{"formula": "Li3Nb3MoRu4Ge4", "sg": "Cm, monoclinic", "case": "temperature: 300", "xc": "Boltzmann equation in r2SCAN", "mean lattice thermal conductivity in r2SCAN at 300 K [W/(m K)]": 17.9, "lattice thermal conductivity in its worst direction at 300 K by the Boltzmann equation in r2SCAN [W/(m K)]": 17.18, "ratio of the best direction's lattice thermal conductivity to the worst's at 300 K by the Boltzmann equation in r2SCAN": 1.10, "mean width of the phonons, as a share of their frequency, at 300 K by the Boltzmann equation in r2SCAN [%]": 0.33, "share of the lattice thermal conductivity that is tunnelling between modes at 300 K by the Boltzmann equation in r2SCAN [%]": 1.18}
{"formula": "PaTa2B3O12", "sg": "C2/c, monoclinic", "case": "temperature: 300", "xc": "Boltzmann equation in r2SCAN", "mean lattice thermal conductivity in r2SCAN at 300 K [W/(m K)]": 14.5, "lattice thermal conductivity in its worst direction at 300 K by the Boltzmann equation in r2SCAN [W/(m K)]": 12.31, "ratio of the best direction's lattice thermal conductivity to the worst's at 300 K by the Boltzmann equation in r2SCAN": 1.37, "mean width of the phonons, as a share of their frequency, at 300 K by the Boltzmann equation in r2SCAN [%]": 0.88, "share of the lattice thermal conductivity that is tunnelling between modes at 300 K by the Boltzmann equation in r2SCAN [%]": 3.67}
{"formula": "KNaLiP7", "sg": "P212121, orthorhombic", "case": "temperature: 300", "xc": "Boltzmann equation in r2SCAN", "mean lattice thermal conductivity in r2SCAN at 300 K [W/(m K)]": 0.46, "lattice thermal conductivity in its worst direction at 300 K by the Boltzmann equation in r2SCAN [W/(m K)]": 0.43, "ratio of the best direction's lattice thermal conductivity to the worst's at 300 K by the Boltzmann equation in r2SCAN": 1.13, "mean width of the phonons, as a share of their frequency, at 300 K by the Boltzmann equation in r2SCAN [%]": 5.80, "share of the lattice thermal conductivity that is tunnelling between modes at 300 K by the Boltzmann equation in r2SCAN [%]": 42.00}
{"formula": "Mg2Al2Ta2O9", "sg": "P-3c1, trigonal", "case": "temperature: 300", "xc": "Boltzmann equation in r2SCAN", "mean lattice thermal conductivity in r2SCAN at 300 K [W/(m K)]": 6.6, "lattice thermal conductivity in its worst direction at 300 K by the Boltzmann equation in r2SCAN [W/(m K)]": 5.86, "ratio of the best direction's lattice thermal conductivity to the worst's at 300 K by the Boltzmann equation in r2SCAN": 1.40, "mean width of the phonons, as a share of their frequency, at 300 K by the Boltzmann equation in r2SCAN [%]": 1.51, "share of the lattice thermal conductivity that is tunnelling between modes at 300 K by the Boltzmann equation in r2SCAN [%]": 9.16}
{"formula": "RuBeSi", "sg": "Fdd2, orthorhombic", "case": "temperature: 300", "xc": "Boltzmann equation in r2SCAN", "mean lattice thermal conductivity in r2SCAN at 300 K [W/(m K)]": 24.2, "lattice thermal conductivity in its worst direction at 300 K by the Boltzmann equation in r2SCAN [W/(m K)]": 20.67, "ratio of the best direction's lattice thermal conductivity to the worst's at 300 K by the Boltzmann equation in r2SCAN": 1.34, "mean width of the phonons, as a share of their frequency, at 300 K by the Boltzmann equation in r2SCAN [%]": 0.65, "share of the lattice thermal conductivity that is tunnelling between modes at 300 K by the Boltzmann equation in r2SCAN [%]": 0.94}
{"formula": "Lu3Al(TeO6)(BO3)2", "sg": "R3, rhombohedral", "case": "temperature: 300", "xc": "Boltzmann equation in r2SCAN", "mean lattice thermal conductivity in r2SCAN at 300 K [W/(m K)]": 7.3, "lattice thermal conductivity in its worst direction at 300 K by the Boltzmann equation in r2SCAN [W/(m K)]": 6.63, "ratio of the best direction's lattice thermal conductivity to the worst's at 300 K by the Boltzmann equation in r2SCAN": 1.15, "mean width of the phonons, as a share of their frequency, at 300 K by the Boltzmann equation in r2SCAN [%]": 1.16, "share of the lattice thermal conductivity that is tunnelling between modes at 300 K by the Boltzmann equation in r2SCAN [%]": 3.52}
{"formula": "ZnBe2Te3", "sg": "Cmc21, orthorhombic", "case": "temperature: 300", "xc": "Boltzmann equation in r2SCAN", "mean lattice thermal conductivity in r2SCAN at 300 K [W/(m K)]": 18.0, "lattice thermal conductivity in its worst direction at 300 K by the Boltzmann equation in r2SCAN [W/(m K)]": 16.86, "ratio of the best direction's lattice thermal conductivity to the worst's at 300 K by the Boltzmann equation in r2SCAN": 1.15, "mean width of the phonons, as a share of their frequency, at 300 K by the Boltzmann equation in r2SCAN [%]": 0.58, "share of the lattice thermal conductivity that is tunnelling between modes at 300 K by the Boltzmann equation in r2SCAN [%]": 0.67}
{"formula": "CuMgVO4(OH)", "sg": "P212121, orthorhombic", "case": "temperature: 300", "xc": "Boltzmann equation in r2SCAN", "remark": "without scattering by spins", "mean lattice thermal conductivity in r2SCAN at 300 K [W/(m K)]": 3.39, "lattice thermal conductivity in its worst direction at 300 K by the Boltzmann equation in r2SCAN [W/(m K)]": 2.96, "ratio of the best direction's lattice thermal conductivity to the worst's at 300 K by the Boltzmann equation in r2SCAN": 1.35}
{"formula": "Zn3Si2O7", "sg": "C2221, orthorhombic", "case": "temperature: 300", "xc": "Boltzmann equation in r2SCAN", "mean lattice thermal conductivity in r2SCAN at 300 K [W/(m K)]": 10.5, "lattice thermal conductivity in its worst direction at 300 K by the Boltzmann equation in r2SCAN [W/(m K)]": 8.74, "ratio of the best direction's lattice thermal conductivity to the worst's at 300 K by the Boltzmann equation in r2SCAN": 1.34, "mean width of the phonons, as a share of their frequency, at 300 K by the Boltzmann equation in r2SCAN [%]": 1.34, "share of the lattice thermal conductivity that is tunnelling between modes at 300 K by the Boltzmann equation in r2SCAN [%]": 2.35}
{"formula": "BeGeN2", "sg": "I-42d", "case": "temperature: 300", "xc": "Boltzmann equation in r2SCAN", "mean lattice thermal conductivity in r2SCAN at 300 K [W/(m K)]": 79.0, "lattice thermal conductivity in its worst direction at 300 K by the Boltzmann equation in r2SCAN [W/(m K)]": 74.29, "ratio of the best direction's lattice thermal conductivity to the worst's at 300 K by the Boltzmann equation in r2SCAN": 1.19, "mean width of the phonons, as a share of their frequency, at 300 K by the Boltzmann equation in r2SCAN [%]": 0.22, "share of the lattice thermal conductivity that is tunnelling between modes at 300 K by the Boltzmann equation in r2SCAN [%]": 0.39}
{"formula": "Be4GeSiSe4", "sg": "R3m", "case": "temperature: 300", "xc": "Boltzmann equation in r2SCAN", "mean lattice thermal conductivity in r2SCAN at 300 K [W/(m K)]": 50.7, "lattice thermal conductivity in its worst direction at 300 K by the Boltzmann equation in r2SCAN [W/(m K)]": 39.78, "ratio of the best direction's lattice thermal conductivity to the worst's at 300 K by the Boltzmann equation in r2SCAN": 1.41, "mean width of the phonons, as a share of their frequency, at 300 K by the Boltzmann equation in r2SCAN [%]": 0.32, "share of the lattice thermal conductivity that is tunnelling between modes at 300 K by the Boltzmann equation in r2SCAN [%]": 0.30}
{"formula": "HgHf2Zr3Ta2O16", "sg": "P1, triclinic", "case": "temperature: 300", "xc": "Boltzmann equation in r2SCAN", "mean lattice thermal conductivity in r2SCAN at 300 K [W/(m K)]": 4.26, "lattice thermal conductivity in its worst direction at 300 K by the Boltzmann equation in r2SCAN [W/(m K)]": 3.66, "ratio of the best direction's lattice thermal conductivity to the worst's at 300 K by the Boltzmann equation in r2SCAN": 1.30, "mean width of the phonons, as a share of their frequency, in r2SCAN at 300 K [%]": 2.3, "share of the lattice thermal conductivity that is tunnelling between modes at 300 K by the Boltzmann equation in r2SCAN [%]": 15.81}
{"formula": "MgB2C2", "sg": "Cmce, orthorhombic", "case": "temperature: 300", "xc": "Boltzmann equation in r2SCAN", "mean lattice thermal conductivity in r2SCAN at 300 K [W/(m K)]": 25.2, "lattice thermal conductivity in its worst direction at 300 K by the Boltzmann equation in r2SCAN [W/(m K)]": 10.74, "ratio of the best direction's lattice thermal conductivity to the worst's at 300 K by the Boltzmann equation in r2SCAN": 3.25, "mean width of the phonons, as a share of their frequency, at 300 K by the Boltzmann equation in r2SCAN [%]": 0.75, "share of the lattice thermal conductivity that is tunnelling between modes at 300 K by the Boltzmann equation in r2SCAN [%]": 7.29}
{"formula": "Fe2OsAl2Si3", "sg": "P-1, triclinic", "case": "temperature: 300", "xc": "Boltzmann equation in r2SCAN", "mean lattice thermal conductivity in r2SCAN at 300 K [W/(m K)]": 8.66, "lattice thermal conductivity in its worst direction at 300 K by the Boltzmann equation in r2SCAN [W/(m K)]": 8.13, "ratio of the best direction's lattice thermal conductivity to the worst's at 300 K by the Boltzmann equation in r2SCAN": 1.14, "mean width of the phonons, as a share of their frequency, in r2SCAN at 300 K [%]": 1.0, "share of the lattice thermal conductivity that is tunnelling between modes at 300 K by the Boltzmann equation in r2SCAN [%]": 3.00}
{"formula": "ZrSn3O8", "sg": "Pmmm, orthorhombic", "case": "temperature: 300", "xc": "Boltzmann equation in r2SCAN", "mean lattice thermal conductivity in r2SCAN at 300 K [W/(m K)]": 31.9, "lattice thermal conductivity in its worst direction at 300 K by the Boltzmann equation in r2SCAN [W/(m K)]": 26.32, "ratio of the best direction's lattice thermal conductivity to the worst's at 300 K by the Boltzmann equation in r2SCAN": 1.60, "mean width of the phonons, as a share of their frequency, at 300 K by the Boltzmann equation in r2SCAN [%]": 1.00, "share of the lattice thermal conductivity that is tunnelling between modes at 300 K by the Boltzmann equation in r2SCAN [%]": 1.00}
{"formula": "CeThON2", "sg": "P3m1, trigonal", "case": "temperature: 300", "xc": "Boltzmann equation in r2SCAN", "mean lattice thermal conductivity in r2SCAN at 300 K [W/(m K)]": 4.9, "lattice thermal conductivity in its worst direction at 300 K by the Boltzmann equation in r2SCAN [W/(m K)]": 4.21, "ratio of the best direction's lattice thermal conductivity to the worst's at 300 K by the Boltzmann equation in r2SCAN": 1.23, "mean width of the phonons, as a share of their frequency, at 300 K by the Boltzmann equation in r2SCAN [%]": 3.42, "share of the lattice thermal conductivity that is tunnelling between modes at 300 K by the Boltzmann equation in r2SCAN [%]": 5.78}